crystal; space group; system; theory; remark; energy referenced to the solution from a ferromagnetic initial guess [meV per Mn atom]
LiGaMn2O6; R3; no spin; r²SCAN; -; 1935
Mn4HgGaC2; P-6m2; no spin; RPA@PBEsol; doubtful: it includes the strain energy of another functional's geometry; 233.3
Mn2LaSi2C; P4/mmm; no spin; TM; doubtful: it includes the strain energy of another functional's geometry; 20.21
Mn2Ga3 intermetallic; P4/m; no spin; DFT-LDA; doubtful: it includes the strain energy of another functional's geometry; 101.0
manganese gallium germanide MnGaGe; P4/nmm; no spin; AM05; doubtful: it includes the strain energy of another functional's geometry; -6.04
Hf3Zr2MnGaSb2; Amm2; no spin; vdW-DF; doubtful: it includes the strain energy of another functional's geometry; 1144
Na2MnF6; P-31m; no spin; TM; doubtful: it includes the strain energy of another functional's geometry; 2310
MnHf6AsP; P-6; no spin; optPBE-vdW; doubtful: it includes the strain energy of another functional's geometry; 26.16
MgMn2Hg2Te5; Cm; no spin; r²SCAN; -; 2976
Mn2Ga2S5; P-3m1; no spin; DFT-LDA; doubtful: it includes the strain energy of another functional's geometry; -121.7
MnGaSn; I4/mmm; no spin; WC; doubtful: it includes the strain energy of another functional's geometry; 240.5
hexagonal MnRb2F6; -; no spin; LDA+U; doubtful: it includes the strain energy of another functional's geometry; 3403
Mn2Hf2CSi2; I4/mmm; spins alternating (001) planes; DFT-LDA; doubtful: it includes the strain energy of another functional's geometry; 1.92
Hf2Mn4Al3 intermetallic; P-3m1; no spin; MS-B86bl; doubtful: it includes the strain energy of another functional's geometry; 172.4
Mn2AlSi; I4/mmm; no spin; r2SCAN-L; doubtful: it includes the strain energy of another functional's geometry; 353.9
TaNbMn intermetallic; Imma; no spin; WC; doubtful: it includes the strain energy of another functional's geometry; 17.70
manganese germanide MnGe2; P4/mmm; spins alternating (001) planes; TM; doubtful: it includes the strain energy of another functional's geometry; -4.60
strontium manganese bismuth oxide Sr2Mn3Bi2O2; I4/mmm; no spin; r²SCAN; doubtful: it includes the strain energy of another functional's geometry; 1623
NbMn2Ga intermetallic; Fm-3m; spins alternating (110) planes; AM05; doubtful: it includes the strain energy of another functional's geometry; 39.21
Sc4WMn5; P4/mmm; spins alternating (100) planes; HSE; doubtful: it includes the strain energy of another functional's geometry; 17.71
manganese oxide MnO4; P2/m; spins alternating (010) planes; DFT-LDA; doubtful: it includes the strain energy of another functional's geometry; -76.71
magnesium manganese tungsten oxide Mg2MnWO6; P2_1/c; no spin; SCAN; doubtful: it includes the strain energy of another functional's geometry; 2051
MnW5; Cmmm; spins alternating (110) planes; r²SCAN; doubtful: it includes the strain energy of another functional's geometry; 99.41
MnPd2Al4 intermetallic; R-3m; spins alternating (10-10) planes; HISS; doubtful: it includes the strain energy of another functional's geometry; 116.0
calcium manganese selenide Ca2MnSe3; Cmcm; spins alternating (001) planes; DFT-LDA; doubtful: it includes the strain energy of another functional's geometry; -62.98
manganese nitride Mn2N; Pbcn; no spin; optB88-vdW; doubtful: it includes the strain energy of another functional's geometry; 73.20
Mn2HfTeO8; Cmmm; spins alternating (001) planes; HSE; doubtful: it includes the strain energy of another functional's geometry; -1047
MnNa2TeO6; R3; no spin; r²SCAN; -; 2474
tantalum manganese selenide TaMnSe5; P2_1/m; no spin; vdW-DF-cx; doubtful: it includes the strain energy of another functional's geometry; 319.9
Pt2PdMn3; P3m1; spins alternating (11-20) planes; r²SCAN; doubtful: it includes the strain energy of another functional's geometry; -251.8
calcium manganese nitride Ca3Mn2N4; C2/m; spins alternating (010) planes; WC; doubtful: it includes the strain energy of another functional's geometry; -9.90
NbMnCdZnO6; P1; spins alternating (001) planes; HSE; doubtful: it includes the strain energy of another functional's geometry; -0.44